Computed values

CsKH2Br4 (I422) by DFT (r2SCAN) → bulk modulus K 12 GPa
Sr4BiTe2Br (I4/mmm) by MACE-MPA-0+D3(BJ) (machine-learned potential) → bulk modulus K 36 GPa
YAgSnTe3 (P2_1/m) by PET-OMAD-S (machine-learned potential) → bulk modulus K 41 GPa
In2Al2PAs3 (Cmm2) by DFT (r2SCAN) → bulk modulus K 70 GPa